First-principles data

| Compound | Case | Functional | Remark | Result |
|---|---|---|---|---|
| amorphous LaAlO3 | one N2 molecule | r2SCAN on r2SCAN+rVV10 geometries | not checked against measurements; a learned potential made the glass; in some cells a lower path may be missing, or the gas only turns or shifts at the saddle, or one of the path's saddles is unconfirmed, so the barrier may be too low, or what the saddle joins is unconfirmed, or the barrier is only a lower bound for its path, or counted from a lower form of the glass, or the top is approximate, as no saddle converged | barrier to diffusion (highest point of the easiest path through the glass, relative to the lowest site, median over 5 cells) 2.33 eV |
| amorphous TiSi2O6 | one Ar atom, at one cell's bottleneck, in a ring of 3 Ti, 4 Si and 7 O atoms, centred 2.19 Å from the nearest atom of the undisturbed glass, closest contact Ar to O 2.59 Å | r2SCAN+rVV10 | not checked against measurements; a learned potential made the glass; counted from a lower form of the glass | barrier to diffusion (highest point of the easiest path through the glass, relative to the lowest site) 1.49 eV |